GGA-PBEsol gives Hg incorporated on the Al sublattice (HgAl) in langasite-type Ca3Al3Si2NbO14 (1 in 6) a total spin moment m_s of the cell of 1 μ_B and a maximum local spin moment of 0.227 μ_B.

r²SCAN+SOC predicts that the (110) surface plane of tetragonal BaAg2Sb2 (P4/nmm) (4.8 Å film) has a surface energy σ of 0.6 J/m².

HSE gives Bi incorporated on the vanadium sublattice (Bi_{V}) in rhombohedral Zr3VN4 (R-3m) (1 in 4) a total spin moment m_s of the cell of 7.324 μ_B and a maximum local spin moment of 2.070 μ_B.

N12 predicts that MoP (P3m1) has a N(E) within ~0.4 eV of E_F of 0.430 states/eV per atom.

r²SCAN gives Si incorporated on the Ge sublattice (SiGe) in chalcopyrite ZnGeAs2 (1 in 10) a ΔE_sub of -0.2 eV.

TM gives the (110) surface plane of orthorhombic SrCO3 (Ama2) (5.4 Å film) an ionization energy of 5.7 eV.

GGA-PBEsol gives the (110) surface of NiAg8 (I4/mmm) (12.0 Å film) an E_vac − E_F of 4.5 eV.

MACE-MPA-0 (machine-learned potential) predicts that monoclinic BaSrRu2Ir2O12 (C2) has a S-wave velocity of the polycrystalline material of 2.193 km s⁻¹ and a Debye characteristic temperature from elastic data of 295.8 K.

r²SCAN predicts that a (101) film of Ti5Sb3 (about 7 Å thick, with Hf for the outermost Ti) has an E_vac − E_F of 3.8 eV.

r²SCAN predicts that Zr incorporated on the La sublattice (ZrLa) in rhombohedral La3YO6 (R-3) (1 in 12) has a total spin moment m_s of the cell of 1 μ_B and a maximum local spin moment of 0.056 μ_B.

GGA-PBEsol gives orthorhombic ZrPdSn (Pnma) an a-axis length of 6.492 Å, a lattice parameter b of 4.520 Å, a length of lattice vector c of 7.857 Å, a D_calc of 9.115 g/cc, a nearest-neighbor distance averaged over all atoms of 2.752 Å and a min. internuclear distance of 2.636 Å. In the lab, ZrPdSn (AgAsMg type, F-43m) shows a density of 8.32 g/cm³ (powder, X-ray density).

r²SCAN gives a neutral Mg interstitial (Mg_{i}) in tetragonal Mg2CdHgTe4 (I-4) (32-atom cell, from the pure elements) a ΔE_f of -0.5 eV.

GGA-PBEsol predicts that Cu incorporated on the Sc sublattice (CuSc) in wolframite-type ScTaO4 (P2/c) (1 in 4) has a total spin moment m_s of the cell of 2 μ_B and a maximum local spin moment of 0.930 μ_B.

r²SCAN-L predicts that a (10-11) film of Fr2BiF6 (about 8 Å thick (on the ordered crystal's own axes)) has a N(E) within ~0.2 eV of E_F of 0.573 states/eV per atom.

GGA-PBEsol predicts that the (101) surface plane of tetragonal SrGa6 (P4/nbm) (9.5 Å film) (remark: doubtful: the cells may differ in a second way, such as a distortion that only some of them made, so their differences needn't come from the stated change) has an E_vac − E_F of 3.8 eV.

GGA-PBEsol predicts that orthorhombic RuCo2Ni3Al6 (Pmm2) has an average volume per atom of 12 A^3/atom.

DFT-LDA predicts that Cu substituting for Hf in Hf2Si (I4/mcm) (25% Cu) has a N(E) within ~0.4 eV of E_F of 0.637 states/eV per atom.

r²SCAN gives Na incorporated on the Pb sublattice (NaPb) in rock-salt PbSe (Fm-3m) (1 in 16) a ΔE_sub of -0.5 eV.

MACE-MPA-0+D3(BJ) (machine-learned potential) predicts that P incorporated on the Si sublattice (PSi) (site 5 of 5) in monoclinic Ti3Si5C8 (Cm) (1 in 10) has a ΔE_sub of 0.0 eV.

PET-OMat-S (machine-learned potential) predicts that tetragonal Sc4PdGa3 (P4/mmm) (remark: without LO-TO splitting) has an ω_max(Γ) of 246 cm-1.

r²SCAN predicts that the (001) surface plane of monoclinic Y3Se2S2 (C2/m) (13.6 Å film) has a nearest-neighbor distance averaged over all atoms of 2.750 Å, a film thickness (nucleus to nucleus) of 12.04 Å and a min. internuclear distance of 2.670 Å.

r²SCAN predicts that the (001) surface of Pb2CdTe3 (Immm) (6.6 Å film) has an E_vac − E_F of 4.3 eV.

r²SCAN+SOC gives monoclinic Ti3Bi (C2/c) a N(E) within ~0.4 eV of E_F of 0.997 states/eV per atom.

r²SCAN gives the (100) surface of CaZn2AlSi (Imm2) (12.0 Å film) a surface energy σ of 1.1 J/m².

r²SCAN predicts that the neutral Ba vacancy (VBa) in trigonal BaAuP (P-3m1) (54-atom cell) has a N(E) within ~0.4 eV of E_F of 0.133 states/eV per atom.

GGA-PBEsol gives Be incorporated on the Si sublattice (BeSi) in cubic SiC2N4 (Pn-3m) (1 in 8) a total spin moment m_s of the cell of 2 μ_B and a maximum local spin moment of 0.103 μ_B.

HISS predicts that the (11-20) surface plane of rhombohedral CuGaSn (R-3m) (10.7 Å film) (remark: doubtful: it includes the strain energy of another functional's geometry) has a surface energy σ of 0.7 J/m².

r²SCAN predicts that Sn incorporated on the Cu sublattice (SnCu) in stannite-type Cu2ZnSiTe4 (1 in 8) has an a-axis length of 6.067 Å, a length of lattice vector c of 12.12 Å, an average nearest-neighbor distance at the 4-coordinate dopant site of 2.992 Å and a ΔV_atom/V_atom of 4.873 %.

HSE gives Ir incorporated on the Pt sublattice (IrPt) in fluorite-type PtSn2 (1 in 8) (remark: doubtful) a N(E) within ~0.4 eV of E_F of 0.240 states/eV per atom.

HSE predicts that the (100) surface plane of orthorhombic Zn3SSeTe (Imm2) (6.0 Å film) has a nearest-neighbor distance averaged over all atoms of 2.403 Å, a film thickness (nucleus to nucleus) of 4.686 Å and a min. internuclear distance of 2.314 Å.

HSE12 gives the (001) surface plane of triclinic Sn2HgBi2 (P-1) (23.0 Å film) (remark: doubtful: it includes the strain energy of another functional's geometry) a surface energy σ of 0.4 J/m².

HSE gives rhombohedral Ba2SrV2O8 (R-3m) a computed widest DOS gap near the Fermi level E_F of 5.449 eV and a computed occupied-unoccupied gap of 5.449 eV.